First-principles data

Crystal & Symmetry & Case & Functional & Remark & Result \\
\hline
rhombohedral sodium strontium tin chloride (Na2SrSnCl6) & R3 & - & PBEsol+D3 & doubtful: it relaxed to a cell whose proportions differ from the given one's by over 8% & ΔH_f -2.02 eV atom⁻¹ \\
tetragonal tin silicide (SnSi2) & I41/amd & (001) in-plane biaxial strain of -1.5% & PET-OMat-S (machine-learned potential) & - & orientation-averaged phonon thermal conductivity at 300 K 35.47 W m-1 K-1; κ_L perpendicular to c at 300 K 40.59 W m-1 K-1; lattice thermal conductivity κ_L along c at 300 K 25.22 W m-1 K-1; lattice thermal conductivity (κ_xx + κ_yy + κ_zz)/3 at 300 K with one isotope per element 39.81 W m-1 K-1 \\